Simulation summary

| Formula | Space group | System | Functional | Remark | Result |
|---|---|---|---|---|---|
| gaseous AsH2(NHtBu) | - | name: (tert-butylamino)arsine | binary-encounter-Bethe (BEB) theory on G0W0 levels//ωB97X-D3(BJ) | not checked against measurements | total electron-impact ionization cross section at 70 eV 19.2 Å²; total electron-impact ionization cross section at 100 eV 18.4 Å²; total electron-impact ionization cross section at 200 eV 14.3 Å²; total electron-impact ionization cross section at 500 eV 8.22 Å²; total electron-impact ionization cross section at 1000 eV 4.94 Å² |
| reactant complex of the gas-phase oxidative addition Rh(C2H4)(acac) + CH4 → RhH(C2H4)(acac)(CH3) | - | singlet; acac: acetylacetonate | ωB97X-D3(BJ) | - | entropy at 298 K and 1 bar relative to the separated reactants -130.6 J/(mol K); total Hirshfeld charge on the first reactant's atoms -0.06 e |
| niobium nitride | P$\bar{6}$m2, #187 | one C atom captured by the Nb monovacancy, 1 N adjacent to C, host N shifted off the ideal sites, including the cost of creating the vacancy, reference states: diamond for C, pure Nb for the removed atom | r2SCAN | not checked against measurements | solution energy (without zero-point energy) 6.71 eV |
| bilayer with HfS$_2$ below and HfSSe above, AbC CaB stacking, HfSSe layered S-Hf-Se from the bottom | - | site letters run upward, cations lowercase and anions uppercase, layers constrained to equal in-plane lattice constants | optB86b-vdW | not checked against measurements | electrostatic potential step (vacuum above minus below) 3.2 mV |
| wurtzite gallium nitride | P6$_3$mc, #186 | cadmium–magnesium complex (Cd$_\text{Ga}$–Mg$_\text{Ga}$), charge 0, spin 1, about Cs symmetry, nucleus: Ga with 4 N at 1.92 to 1.95 Å, 3.82 Å from the atom with the most spin, mean of 2 alike | r2SCAN on HSE06 geometries | the isotropic part lacks core polarization; in a test radical the isotropic part was over 25% off the all-electron value | isotropic ⁶⁹Ga hyperfine coupling a -18.9 MHz; axial ⁶⁹Ga hyperfine coupling b (A∥ = a + 2b) 1.04 MHz |
| non-defective Al-O bond near the Al$_2$O$_3$-on-InAs(001) interface (In-terminated) | - | 2.4 Å into the amorphous Al2O3 from interface 1, the upper cation-terminated (001) face of InAs against Al2O3, total charge 0, reaction: among the atoms of Al-O + H2, a step that breaks O-Al, O-Al, Al-O, Al-O, Al-O, Al-O and H-H and forms In-H, Al-O, Al-O, O-Al and O-H | r2SCAN | one path at one site in one model; a more direct path may be much lower; HSE06 and r2SCAN have different tops; not checked against measurements | forward barrier 1.03 eV; reverse barrier 0.87 eV |
| SH/H-terminated Ge(100)-(2×1) (one of each per dimer, all SH on the same side of the dimer row) | - | surface S atom (bonded to H and Ge, and to Al of the adsorbate; 0.2 Å below the adsorbate-free surface's top heavy atom) beside the adsorbed product of the step S-H* + AlMe3 → S-AlMe2* + CH4, coverage 0.78 × 10¹⁴ cm⁻² | r2SCAN ΔSCF on r2SCAN+rVV10 geometries | its lab check passed, but had no case like this; the product may have lower forms | core-level S 2p3/2 binding energy (from the vacuum level of the adsorbate-free surface, calibrated to one measured line) 168.00 eV |
| a-InGaZnO (In:Ga:Zn = 1:4:1) | - | O atom (bonded to 2 Ga and 1 Zn; 2.76 Å from the defect) at interstitial H (charge -1; as a hydroxyl; nearest metals Ga at 2.5 Å, Zn at 2.5 Å, Ga at 2.5 Å, Ga at 2.5 Å and Ga at 2.7 Å) | r2SCAN | such values missed their lab check; a learned potential made the glass; metals trap two of the electrons, and in HSE06 such forms are almost never as stable as charge +1; includes a lasting rearrangement of the glass | quadrupole coupling C_Q of ¹⁷O 4.66 MHz; field-gradient asymmetry η 0.40 |
| α-cristobalite SiO2(101) with 4.9 single silanols per nm² | - | band of the C-H stretch of CH bonded to two C and Ru (the lower in wavenumber of 2 such; 3 modes per cell) at the reacting site after the step Ru(chd)(CO)3 → Ru(chd)(CO)2* + CO (chd = 1,3-cyclohexadiene), 1.6 nm² cell | rev-vdW-DF2 | the product may have lower forms | mean length of the stretching bonds 1.096 Å |
| zinc-blende gallium arsenide | F$\bar{4}$3m, #216 | osmium-for-gallium substitution (Os$_\text{Ga}$), global-minimum configuration found for each charge state | DD-r2SCAN | - | transition level above valence band (+1/0) 0.83 eV; pressure coefficient of the transition level's height above the valence band (+1/0) -6 meV/GPa; pressure coefficient of the transition level's depth below the conduction band (+1/0) 119 meV/GPa |
| reaction Ru(cymene)(chd)* → Ru(cyclo[CH2CHCHCHCHCH])(cymene)* + H* on Ru(10-15) precovered with 5.9 O per nm² | - | 1.69 nm² cell, chd: 1,3-cyclohexadiene, cymene: p-cymene | harmonic transition-state theory on rev-vdW-DF2 | this method missed its lab check on clean surfaces' barriers; the barrier may be far too high, as the path may not begin at the reactant's lowest pose; the layer rearranges into a higher form than its reference, and a lower one may exist; the search may have missed a lower arrangement of the layer; may be too fast, as any rise to the separated fragments isn't counted | log10 of the reaction probability per collision from the gas (300 °C, if the layer doesn't block it) 0.0 |
| a-InZnO (In:Zn = 1:1) | - | O atom (bonded to 4 Zn; 3.19 Å from the defect) at an O vacancy holding one H (charge +1; as H on metal; the missing O was bonded to 1 In and 2 Zn; nearest metals Zn at 1.7 Å, Zn at 1.9 Å, In at 2.2 Å, Zn at 3.3 Å and Zn at 3.5 Å) | HSE06 on r2SCAN geometries | such values missed their lab check; a learned potential made the glass | quadrupole coupling C_Q of ¹⁷O -2.47 MHz |